Calculated properties

Formula & Space group & System & Functional & Volume [A^3/atom] \\
\hline
BaCeMn$_2$O$_6$ & P4/mmm, #123 & - & r2SCAN & 11.8 \\
Hf$_3$Zr$_3$CoBi$_2$ & P$\bar{6}$2m, #189 & biaxially strained by +0.5% in the (0001) plane & r2SCAN & 21.7 \\
RuCo$_2$IrRh$_2$Al$_6$ & Pmm2, #25 & Pmm2 chemical order, 50% hetero-pairs & PBEsol & 12.6 \\
Rn & Im$\bar{3}$m, #229 & at 6 gigapascals & HSE06+D3 & 43.4 \\